Computed values

[DFT (r2SCAN)] Bi3IrO7 (space group Cmcm) (remark: the magnetic order is undecided): maximum on-site magnetic moment = 0.29 Bohr magnetons, μ_0M_s = 0.06 T, Fermi-level spin polarization magnitude = 14 %, lowest energy among non-FM spin configurations, referenced to FM = -1 meV per magnetic atom
[r2SCAN+U] Ba24Mn7AlO40 (space group I-4m2) (remark: the magnetic order is undecided): maximum on-site magnetic moment = 2.36 Bohr magnetons, μ_0M_s = 0.04 T, lowest energy among non-FM spin configurations, referenced to FM = -3 meV per magnetic atom
[DFT (r2SCAN)] MoFe14Co (space group Cmmm): maximum on-site magnetic moment = 2.82 Bohr magnetons, μ_0M_s = 2.23 T, Fermi-level spin polarization magnitude = 17 %, lowest energy among non-FM spin configurations, referenced to FM = 93 meV per magnetic atom
[r2SCAN+U+rVV10] NiV2O6 (space group P42/mnm): maximum on-site magnetic moment = 1.63 Bohr magnetons, μ_0M_s = 0.00 T, lowest energy among non-FM spin configurations, referenced to FM = -4 meV per magnetic atom
[r2SCAN+U+rVV10] Mn7As10O18Cl8 (space group P-1) (remark: the magnetic order is undecided): maximum on-site magnetic moment = 4.27 Bohr magnetons
[r2SCANh] In2V2O7 (space group C2/m): maximum on-site magnetic moment = 0.79 Bohr magnetons, μ_0M_s = 0.16 T
[r2SCAN+U] Li7Mn16O32 (space group P1): maximum on-site magnetic moment = 3.34 Bohr magnetons, μ_0M_s = 0.00 T, lowest energy among non-FM spin configurations, referenced to FM = -7 meV per magnetic atom
[r2SCAN+U] calcium-ferrite-type NaFeSnO4: maximum on-site magnetic moment = 3.97 Bohr magnetons, μ_0M_s = 0.00 T, lowest energy among non-FM spin configurations, referenced to FM = -2 meV per magnetic atom